First-principles data

Calculations on a parallel two-layer stack with HfS<sub>2</sub> (AbC) below and MgCl<sub>2</sub> (BcA) above (sites lettered from the bottom, anions in capitals, strained to a common lattice) with HSE06 on r²SCAN+rVV10 geometries (remark: not checked against measurements) yield a VBM at Γ relative to the vacuum level above of -6.964 eV, a VBM weight on layer 1 from the bottom of 100 %, a VBM weight on layer 2 from the bottom of 0.00 %, a M-point conduction-band minimum (CBM) measured from the upper-surface vacuum level of -4.893 eV, a layer 1 contribution to the CBM (layers counted from the bottom) of 100 % and a layer 2 contribution to the CBM (layers counted from the bottom) of 0.00 %.

Calculations on a bilayer of PtSSe (S-Pt-Se from the bottom) on PtSSe (Se-Pt-S from the bottom) in AcB CaB stacking (sites lettered from the bottom, anions in capitals) with rev-vdW-DF2 (remark: not checked against measurements) yield an E<sub>VBM</sub> − E<sub>vac</sub> (top side) of -5.203 eV and a conduction band edge E<sub>c</sub> relative to the vacuum level on the upper side of -4.584 eV.

With HSE06 on r²SCAN+rVV10 geometries, we obtain for parallel CdI<sub>2</sub>-type ZnBr<sub>2</sub> bilayer, AbC AbC stacking (sites lettered from the bottom, anions in capitals) (sites lettered from the bottom, anions in capitals) (remark: not checked against measurements) a valence band edge relative to the vacuum level above the top surface (at 0.24 of the distance from Γ to M) of -7.775 eV, a VBM weight on layer 1 from the bottom of 50 %, a VBM weight on layer 2 from the bottom of 50 %, a M-point conduction-band minimum (CBM) measured from the upper-surface vacuum level of -3.036 eV, a layer 1 contribution to the CBM (layers counted from the bottom) of 50 % and a layer 2 contribution to the CBM (layers counted from the bottom) of 50 %.

With HSE06 on r²SCAN+rVV10 geometries, we obtain for a bilayer of GaSe-type GaInSe2 (Se-Ga-In-Se from the bottom) in AbbA CaaC stacking (sites lettered from the bottom, anions in capitals) (remark: not checked against measurements) a valence band edge relative to the vacuum level above the top surface (at 0.17 of the distance from Γ to M) of -6.318 eV, a VBM weight on layer 1 from the bottom of 35 %, a VBM weight on layer 2 from the bottom of 65 %, a CBM energy at the Γ point referenced to the top-surface vacuum level of -4.462 eV, a layer 1 contribution to the CBM (layers counted from the bottom) of 71 % and a layer 2 contribution to the CBM (layers counted from the bottom) of 29 %.

With r²SCAN+rVV10, we obtain for a CdI<sub>2</sub>-type ZnBr<sub>2</sub> layer stacked antiparallel on SnSe<sub>2</sub> in the AbC BaC configuration (sites lettered from the bottom, anions in capitals, strained to a common lattice) (remark: not checked against measurements) a valence band edge relative to the vacuum level above the top surface (at 0.24 of the distance from Γ to M) of -6.156 eV, a VBM weight on layer 1 from the bottom of 100 %, a VBM weight on layer 2 from the bottom of 0.00 %, a M-point conduction-band minimum (CBM) measured from the upper-surface vacuum level of -5.112 eV, a layer 1 contribution to the CBM (layers counted from the bottom) of 99 % and a layer 2 contribution to the CBM (layers counted from the bottom) of 1 %.

With rev-vdW-DF2 with spin-orbit coupling, we obtain for a 6-layer MoS<sub>2</sub> multilayer with the stacking sequence AbA CaC AbA CaC AbA BcB (sites lettered from the bottom, anions in capitals) (remark: not checked against measurements) a VBM at Γ relative to the vacuum level above of -5.594 eV, a VBM weight on layer 1 from the bottom of 2 %, a VBM weight on layer 2 from the bottom of 12 %, a VBM weight on layer 3 from the bottom of 25 %, a VBM weight on layer 4 from the bottom of 28 % and a VBM weight on layer 5 from the bottom of 25 %.

Calculations on a bilayer of GaSe-type GaInS2 (S-In-Ga-S from the bottom) on SnSe2 in AbC BccB stacking (sites lettered from the bottom, anions in capitals, strained to a common lattice) with r²SCAN+rVV10 (remark: not checked against measurements) yield a valence band edge relative to the vacuum level above the top surface (at 0.24 of the distance from Γ to M) of -5.868 eV, a VBM weight on layer 1 from the bottom of 100 %, a VBM weight on layer 2 from the bottom of 0.00 %, a M-point conduction-band minimum (CBM) measured from the upper-surface vacuum level of -4.857 eV, a layer 1 contribution to the CBM (layers counted from the bottom) of 98 % and a layer 2 contribution to the CBM (layers counted from the bottom) of 2 %.

With optB86b-vdW, we obtain for the bilayer of one H-MoTe<sub>2</sub> layer on one polar α-In<sub>2</sub>Se<sub>3</sub>-type Ga<sub>2</sub>Te<sub>3</sub> layer (2×2 on √3×√3 cells, rotated by 30°, the polar layer strained to fit, the polar layer's dipole away from H-MoTe2, which lies on its sixfold side) (remark: not checked against measurements; rough, as the gap is nearly or fully closed) an E<sub>VBM</sub> − E<sub>vac</sub> (top side) of -4.995 eV and a conduction band edge E<sub>c</sub> relative to the vacuum level on the upper side of -4.934 eV.